First-principles data

The reaction SiCl2(g) → SiCl2* (addition to dangling bonds; the Si atom bridges the two sites) at the two atoms of one dimer (bare Ge and bare Ge) on H/Ge(001)-(2×1), H-covered everywhere but the reaction site (2.56 nm² slab cell) was studied in HSE06-D3(BJ)//r²SCAN+rVV10 with a ωB97M-V cluster correction (remark: not checked against measurements), where its overall reaction energy, from the separated reactants to the product equals -2.07 eV.

an in-layer sulfur interstitial in freestanding single-layer 2H-MoS2 biaxially stretched by 4% was studied in rev-vdW-DF2 (remark: the same atoms are lower as another defect; not checked against measurements), where its binding energy of the free neutral atom to the sheet (positive if bound) equals -0.98 eV.

The reaction O-H* + HfCl4 → O-HfCl3* + HCl (first ligand exchange) on α-quartz SiO2(10-10) with 7.6 vicinal silanols per nm² (1.31 nm² slab cell) was studied in RPBE//r²SCAN+rVV10 (remark: r2SCAN+rVV10 missed its lab check on barriers; a lower path may exist), where its activation energy from the adsorbed state equals 0.71 eV, its ETS relative to separated reactants equals 0.96 eV, its reverse barrier from the adsorbed products equals 0.18 eV and its Ea,overall incl. desorption (largest energy increase from any state to a later one) equals 0.96 eV.

Al in place of one Ni atom 4.0 Å below the ferromagnetic Ni(111) surface was studied in RPBE on rescaled rev-vdW-DF2 geometries (remark: the same calculation in rev-vdW-DF2 missed its lab check on pure metals), where its formation energy of substitutional Al on the Ni site, referenced to solid Al and ferromagnetic solid Ni equals -1.46 eV.

Within r²SCAN+rVV10, initially bare MgO(100), after adsorbing 5.7 HF per nm² (1.41 nm² cell) (remark: a rebuilt layer, which a real surface needn't reach) is found to have a valence band edge of the top half of the slab, referenced to the vacuum level of -5.04 eV and an E_CBM − E_vac for the slab's top half of -0.82 eV.

Within r²SCAN+rVV10, a slab model of the tetragonal Hf0.5Zr0.5O2 (112) surface (P42/nmc, free-standing, 8 cation layers) (orientation given in the axes of a 3.6 × 3.6 × 5.2 Å cell, Hf planes alternating with Zr planes, 3 H2O per surface, in-plane cell area 37 Å²) (remark: the same calculation in HSE06 missed its lab check; it may have no barrier to the lower form; some molecules are loosely bound and turn easily; sensitive to the arrangement of H; only metastable; the k-mesh can miss a band edge) is found to have an IE from the bulk valence band edge (two-face mean) of 7.20 eV.

A Si atom (bonded to 4 O at 1.58 to 1.61 Å; 5.9 Å into the amorphous SiO2 from the interface) (the higher in binding energy of 2 such) in a stack of orthorhombic HfO2(100) on amorphous SiO2 was studied in HSE06 hybrid DFT (remark: one small model of the interface), where its ground-state IAO charge of Si equals 1.86 e.

Within HSE06 ΔSCF on r²SCAN+rVV10 geometries, a surface Al atom (bonded to F and 3 O; 1.6 Å below the adsorbate-free surface's top heavy atom) beside intact adsorbed HCl on amorphous Al2O3 with 7.2 F per nm² (coverage 0.90 per nm²) (remark: its lab check passed, but had no case like this; one small patch, and a learned potential made the glass; the surface is metastable, as it has a lower form; its calibration, in a metal, may not carry over; a bond of the surface opens) is found to have an Al 2p3/2 core-electron binding energy (CEBE) from the adsorbate-free substrate's vacuum level on a scale anchored to one measured line of 81.05 eV.